First-principles data

With B2GP-PLYP-D3(BJ)//ωB97X-D3(BJ), we obtain for the gas-phase dissociative electron attachment e⁻ + AlHFCl → AlHCl + F⁻ (remark: not checked against measurements) a thermochemical threshold energy at 0 K of 3.33 eV. With B2GP-PLYP-D3(BJ)//ωB97X-D3(BJ), we obtain for the gas-phase dissociation SeH(tBu) → Se(tBu) + H (remark: not checked against measurements) a bond dissociation energy at 0 K of 3.14 eV. Calculations on an O atom (bonded to 1 In, 1 Ga and 1 Zn; 3.37 Å from the defect) at an O vacancy (charge 0; the missing O was bonded to 1 In and 3 Zn; nearest metals Zn at 1.8 Å, In at 1.9 Å, Zn at 2.3 Å and Zn at 2.7 Å) in low-density non-crystalline InGaZnO₄ (mass density 5.24 g/cm³) with r²SCAN (remark: not checked against measurements; a learned potential made the glass; with the core hole its sign may differ) yield an initial-state O 1s binding-energy shift (relative to its element's mean in the defect-free film) of -0.67 eV and an initial-state O 1s binding-energy shift (relative to the same atom without the defect) of -0.06 eV. With PBE0-D3(BJ)//ωB97X-D3(BJ), we obtain for the gas-phase dissociative electron attachment e⁻ + SnF2(OH) → SnF(OH) + F⁻ (remark: not checked against measurements) a thermochemical threshold energy at 0 K of -0.54 eV.